Formula	Symmetry	Case	Theory	Remark	Result
am-HfO₂ with a surface OH concentration of 6.7 per nm²	-	Hf atom (in C11H24HfN3; bonded to 3 N and 5 C, and to 2 O of the surface) of reacted HfCp(NMe2)3 (split into C9H17HfN2 (on O) and C2H7N (with H from the slab, with no bond to the surface)), at a coverage of 0.84/nm²	HSE06 ΔSCF on r²SCAN+rVV10 geometries	its lab check passed, but had no case like this; one small patch, and a learned potential made the glass; its calibration, in a metal, may not carry over; other products may be lower; less sure for a transition metal in a compound	BE(Hf 4f7/2) relative to E_vac of the surface prior to adsorption (single-line experimental calibration) 19.93 eV
low-density amorphous structure of InGaZnO₄ at 5.53 grams per cubic centimetre	-	O atom (bonded to 3 In and 1 Zn; 3.78 Å from the defect) at an O vacancy (charge +2; the missing O was bonded to 3 In and 1 Zn; nearest metals In at 2.2 Å, In at 2.4 Å, In at 2.8 Å, In at 3.3 Å and Zn at 3.5 Å)	DFT-r2SCAN	not checked against measurements; a learned potential made the glass; includes a lasting rearrangement of the glass; without the cell's charged background, about 0.2 eV higher per unit of positive charge; with the core hole its sign may differ	O 1s BE shift (initial state only) vs. mean O BE of the defect-free film 0.31 eV; O 1s binding energy shift in the initial-state approximation, relative to the same atom without the defect 0.07 eV
Ru	P6₃/mmc	(31̄2̄0) surface, miscut from (101̄0), no reconstruction, short first interlayer spacing on the terrace, lowest-energy step-edge termination (PBEsol), minimum coordination number 7 at Ru	RPBE on rescaled PBEsol geometries	not checked against measurements	surface energy per unit area 3.06 J/m2
α-cristobalite SiO₂(101) surface with 2.4 OSi(CH3)3 and 2.4 OH groups per nm²	-	O atom (in a molecule with no bond to the surface; bonded to H and C; donating an H bond to O) of intact adsorbed HCOOH, at a coverage of 0.61/nm²	HSE06 ΔSCF on r²SCAN+rVV10 geometries	its lab check passed, but had no case like this; one of several forms of this termination; at best metastable, as a reacted form is lower	BE(O 1s) relative to E_vac of the surface prior to adsorption (single-line experimental calibration) 538.87 eV; O 1s core-level shift with respect to the substrate line 1.64 eV
Mo(110) with 3.6 F per nm² on its terrace	-	etch step *MoO2F + *F → MoO2F2(g) (the Mo is an adatom, and takes F from the terrace), 1.12 nm² cell	r²SCAN+rVV10	not checked against measurements	reaction barrier with respect to the path's starting point 0.76 eV; reverse activation barrier relative to the adsorbed products 0.40 eV; highest overall barrier between any state and a later state, with the desorption step counted 4.72 eV
atomic Br adsorbed on bare Si(100), with buckled dimers (p(2×2))	-	coverage 0.85 per nm²	r²SCAN+rVV10	-	E_def(surface) 0.44 eV; interaction energy between the deformed adsorbate and the deformed surface -3.99 eV; E_ads,nl (nonlocal dispersion part of the adsorption energy) -0.12 eV; ΔZPVE upon adsorption 0.02 eV; highest harmonic ν̃ of the adsorbate 431 cm⁻¹
hydroxylated α-Al₂O₃(0001) surface with 15.3 bridging OH groups per nm²	-	band of the bend of OH bonded to two Al (mixed with the bend of OH bonded to two Al and Hf; the highest in wavenumber of 4 such; one mode per cell) at the reacting site after the step O-H* + Hf(MeCp)2Me(OMe) → O-Hf(MeCp)2(OMe)* + CH4, 1.4 nm² per periodic cell	rev-vdW-DF2	such values missed their lab check in r2SCAN+rVV10; the product may have lower forms	ω_harm 998 cm⁻¹